Calculations on SnAu₂Y₂ (space group Immm, orthorhombic) with HSE06 yield a computed band-gap energy of 0.00 eV.
Calculations on SrSeO₄ (space group I4₁/a, tetragonal) (-1.5% isotropic strain within the (001) plane) with PBEsol yield a strain energy E_s of 2.926 meV atom⁻¹ and an average in-plane normal stress (+ tensile, − compressive) of -2.329 GPa.
With AM05, we obtain for Pt₃Rh (space group Pm3̄m, cubic) a ΔH_f of -0.01 eV/atom.
With MS2, we obtain for V₂Te (space group I4/mmm, tetragonal) an atomic volume of 15.7 Å^3/atom.